Computed values

When Ca2Au4ZnSi3 in P-4m2, #115 is calculated with r2SCAN, the modulus of rigidity (G) is 31.0 GPa, the elastic modulus (E) is 84.3 GPa, the Poisson ratio is 0.36, the mass per unit volume is 8.85 g/cm3, the bulk modulus under hydrostatic loading is 99.4 GPa and the universal anisotropy is 0.43.
When La2Rh2Sn in P4/mbm, #127 is calculated with r2SCAN, the electric field gradient Vzz at Sn is 5.80 ×10²¹ V/m² and the asymmetry parameter of the electric field gradient at Sn is 0.00.
When Y2ScPd in P4/mmm is calculated with r2SCAN, the mean atomic volume is 25.6 Å³/atom.
We ran r2SCAN on CsAgH2 in I-42d, #122 and found that its electric field gradient Vzz at Cs is 0.013 ×10²¹ V/m², its asymmetry parameter of the electric field gradient at Cs is 0.00, its absolute value of the nuclear quadrupole coupling constant of cesium is 0.0011 MHz, its frequency of the uppermost Cs NQR line is 0.0002 MHz, its electric field gradient Vzz at Ag is 0.099 ×10²¹ V/m² and its asymmetry parameter of the electric field gradient at Ag is 0.00.
We ran r2SCAN+rVV10 on C10H15Cl2CrO in P-1, #2 and found that its mh* at 16° from [01−1] is 25 m0.
We ran HSE06 on LiTa3Ir4Sb4 in I-42m, #121 and found that its calculated band gap is 1.31 eV.
When C12H10Na2O6P2 in C2/c, #15 is calculated with r2SCAN with spin–orbit coupling, the r2SCAN+SOC band gap is 3.35 eV.
When YbAuIn in P-62m, #189 is calculated with r2SCAN, the electric field gradient Vzz at In is -4.85 ×10²¹ V/m², the asymmetry parameter of the electric field gradient at In is 0.14, the absolute value of the nuclear quadrupole coupling constant of indium is 90.5 MHz and the frequency of the uppermost In NQR line is 15.1 MHz.
When TlUTeO6 in Imma, #74 is calculated with r2SCAN, the occupation n_2p per O atom is 4.8 and the DOS-weighted average of E − E_VBM over occupied O 2p states is -3.89 eV.
When RbK2CmV2O8 in P-3m1, #164 is calculated with r2SCAN, the closest V–O contact distance is 1.65 Å, the Cm–O nearest-neighbor distance is 2.32 Å, the closest K–O contact distance is 2.58 Å and the closest Rb–O contact distance is 3.08 Å.
When LuAsSe in Pnma, #62 is calculated with r2SCAN, the optical absorption per unit volume of a small spherical particle in water between 400 and 700 nm is 16 μm²/μm³ and the optical absorption per unit volume of a small spherical particle in water between 700 and 1350 nm is 3.1 μm²/μm³.
We ran HSE06 on K2CdFeO4 in I-4, #82 and found that its calculated Eg (direct) is 2.62 eV.
We ran r2SCAN on NiZn15 in P-6m2, #187 and found that its optical absorption per unit volume of a small spherical particle in water between 400 and 700 nm is 7.0 μm²/μm³ and its optical absorption per unit volume of a small spherical particle in water between 700 and 1350 nm is 3.6 μm²/μm³.
When HfMo3Mn8 in P3m1, #156 is calculated with r2SCAN, the ρλ product along the least favorable axis is 50.0 ×10⁻¹⁶ Ω m².
We ran r2SCAN shifted to the HSE06 gap on Y2Mg3UN6 in C2/m, #12 and found that its long-wavelength refractive index is 2.53, its electronic contribution to the dielectric constant is 6.41, its index of refraction n for 589 nm light is 2.69, its Δn (long-wavelength limit) is 0.128, its Δn at 589 nm is 0.135 and its energy at which direct absorption first reaches 1 per micrometre is 2.76 eV.
We ran r2SCAN on YMoGe3 in P6_3/mmc, #194 and found that its optical absorption per unit volume of a small spherical particle in water between 400 and 700 nm is 7.7 μm²/μm³ and its optical absorption per unit volume of a small spherical particle in water between 700 and 1350 nm is 4.7 μm²/μm³.